DFT results

| Compound | Symmetry | Theory | Remark | Heat of formation [eV per atom] |
|---|---|---|---|---|
| trigonal Al₂YLuO₆ | P-3m1, No. 164 | r2SCAN | - | -3.64 |
| monoclinic ordered Mg₀.₂₅Hg₀.₅Zn₀.₂₅Se | C2, No. 5 | PBE | doubtful: it includes the strain energy of another functional's geometry | -0.59 |